DFT results

a lone CO molecule on free-standing 2D h-BN with an 16-atom vacancy of four rings in a pyrene arrangement, the pore rim of 10 atoms each carrying one H (side-asymmetric relaxed defect, upper side defined by convention) was studied in r2SCAN+rVV10, where its zero-point contribution to the permeation TS energy with respect to the isolated gas-phase species equals 0.012 eV.